Compound  Space group  Case  Theory  Remark  Result
3C-CSi  -  Ge atom occupying a C lattice site, neutral, defect concentration 1 × 10²⁰ cm⁻³  r²SCAN + T-matrix and Boltzmann transport  this method missed its lab check; may not be converged in the phonon mesh  lattice thermal conductivity reduction at room temperature 56 %; increase in inverse thermal conductivity at room temperature 2.5 m K/kW
reaction Si2* → 2 Si* on Si-terminated NbSi2(10-12)  -  -  rev-vdW-DF2  this method missed its lab check; the saddle has no imaginary mode on a rigid slab  activation energy (E_a) relative to the adsorbed reactant state 0.55 eV
a-Si3N4 (4.3 NH2/nm², 4.3 NH/nm²) vs. a-SiO2 (4.1 OH/nm²)  -  initial uptake of tetraisopropoxohafnium with no inhibitor, gas-phase precursor at a pressure of 10 Pa  transition-state theory on rev-vdW-DF2//r²SCAN+rVV10 (no better than guessing on published processes)  this method missed its lab check on sticking probabilities; first steps on ideal surfaces, not a film's selectivity; one patch of a glass that a learned potential made; the slab has a lower form; this approach missed its lab check on selectivity  log10 of the uptake rate ratio of Si3N4 to SiO2 at 150 °C -0.1; log10 of the uptake rate ratio of Si3N4 to SiO2 at 250 °C -1.6; log10 of the uptake rate ratio of Si3N4 to SiO2 at 350 °C -2.8
ZrO2 in the polar orthorhombic Pca2_1 structure with Gd replacing 3.12% and Ga replacing 3.12% of the cations, charge-balanced by vacancies on 1.56% of the O sites  -  stress-free, Zr30GdGaO63 SQS supercell, one configuration  DFT (LDA)  -  average clamped static dielectric constant 26.9; clamped static relative permittivity along a (long axis) 21.8; low-frequency dielectric constant along [010], clamped cell 27.3; ε_c at fixed strain (static, polar axis) 31.6
clean (110) facet of W  -  trichloro(propyl)silane adsorbed, 1.13 nm² of surface per supercell  transition-state theory on rev-vdW-DF2//r²SCAN+rVV10  this method missed its lab check on desorption  Arrhenius activation energy for molecular desorption (250 °C) 0.74 eV; log10 of the rate coefficient for molecular desorption in s⁻¹ at 150 °C 8.8; log10 of the rate coefficient for molecular desorption in s⁻¹ at 250 °C 10.5; log10 of the rate coefficient for molecular desorption in s⁻¹ at 350 °C 11.6; log10 of the rate coefficient for molecular desorption in s⁻¹ at 450 °C 12.4
α-Ga2O3  R-3c  La on Ga's site  r²SCAN with HSE06 band edges + a polaron self-interaction correction  -  ZPL (e⁻ capture at q = +1) 3.56 eV; relaxation energy for electron capture in charge state +1 1.25 eV; mean phonon energy of the q → q − 1 electron-capture transition with q = +1 67 meV; Huang–Rhys factor (lower bound) for electron capture in the +1 charge state 18.5; classical CC-diagram barrier to nonradiative electron trapping by a defect of charge +1 1.08 eV; 300 K emission peak width (FWHM) for capture of a CBM electron by the +1 charge state 0.73 eV
SiI3OC(CH3)(CHC(CH3)(O))* → acac* + SiI3* on Ni/Si-terminated NiSi(111)  -  acac: acetylacetonate  r²SCAN+rVV10//rev-vdW-DF2  not checked against measurements; a lower, chelated state may have been missed  reaction energy relative to isolated adsorbed species, without coadsorbate interactions -1.22 eV
Al  Fm-3m  interstitial H, another low site, H next to 6 Al, 1.99 Å from the nearest ideal Al site  RPBE on rescaled r²SCAN geometries  not checked against measurements  energy relative to the most stable r2SCAN site (H with 4 Al neighbors) excluding zero-point energy 0.16 eV
P4mm PbZr0.5Ti0.5O3(001) ferroelectric capacitor with SrO-terminated SrRuO3(001) top and bottom electrodes in short circuit  -  17 cation planes thick, ending in (Zr,Ti)O2, ordered alloy, cubic perovskite SrRuO3 strained to fit the film, abrupt single-domain model  PBEsol with a finer k-mesh on r²SCAN+rVV10 geometries  the same calculation in r2SCAN+rVV10 missed its lab check; sensitive to spin; a band edge is near the Fermi level in r2SCAN+rVV10, so carriers may spill into the film; includes any change in the interface's bonding  n-type Schottky barrier for P away from the electrode relative to P toward it 1.81 eV
coplanar Se vacancy pair on neighbouring sites in free-standing 1T-SnSe2 monolayer  -  -  dielectric-dependent range-separated hybrid r²SCAN  depends on the cell's size; such values missed their lab check  (+1/0) donor level above the valence band 1.39 eV; (+1/0) donor level below the conduction band 0.97 eV; Fermi-level position of the +1/0 charge-state transition, with the vacuum level as zero -5.65 eV
Si3N4 (amorphous, 4.3 F and 4.3 NH per nm² of surface)  -  reaction Mo(CO)6 → MoC6O6* (in which the surface's Si-N bond parts), 1.16 nm² of surface per supercell  rev-vdW-DF2//r²SCAN+rVV10  not checked against measurements; its edge-sharing tetrahedra may be unusually reactive; one patch of a glass that a learned potential made; the slab has a lower form  energy of the adsorbed products relative to the separated reactants -0.30 eV
zinc-blende-type Al0.75Sc0.25N alloyed with Zr, with cation-site fractions of 6.25% Zr and 2.08% compensating vacancies  -  stress-free, Al32Sc12Zr3N48 SQS supercell, one configuration  HSE06 on r²SCAN+rVV10 geometries  not checked against measurements  ΔE relative to wurtzite 141.0 meV per formula unit
clean (111) facet of Cu  -  reaction RuO4 → RuO4* (between the inhibitors) at a full inhibitor layer of aniline (bound by aniline → C6H6N* + ½ H2; 5.4 per nm²), less one molecule per cell,, 1.48 nm² of surface per supercell  r²SCAN+rVV10  not checked against measurements  energy of the adsorbed products relative to the separated reactants -3.31 eV
H atom transfer from adsorbed Si2H6 to the Si-terminated C54-TiSi2(111) surface, leaving SiH3SiH2*  -  -  rev-vdW-DF2  not checked against measurements  reaction energy relative to isolated adsorbed species, without coadsorbate interactions -0.33 eV
a-InGaZnO (In:Ga:Zn = 1:1:2)  -  In atom (neighbours O at 2.10, 2.13, 2.14, 2.20 and 2.31 Å; nearest metal Ga at 3.01 Å; 2.21 Å from the defect) at an O vacancy (charge +2; the missing O was bonded to 1 In and 2 Ga; nearest metals In at 2.2 Å, Ga at 3.0 Å, Ga at 3.0 Å, Zn at 3.1 Å and Ga at 3.4 Å)  DFT (r2SCAN)  such values missed their lab check, which had only other elements; a learned potential made the glass  ¹¹⁵In nuclear quadrupole coupling constant (C_Q) 241 MHz; EFG asymmetry parameter η 0.80
intermetallic RuTi  Pm-3m, No. 221  Al atom occupying a Ti lattice site, rich conditions defined by equilibrium with the elemental solids or by vacancy formation energies falling to zero, other intermetallic or compound phases disregarded  optB86b-vdW on r²SCAN geometries  not checked against measurements  solution energy of Al under Ru-rich conditions, relative to bulk Al -1.91 eV; solution energy of Al under Ti-rich conditions, relative to bulk Al -0.38 eV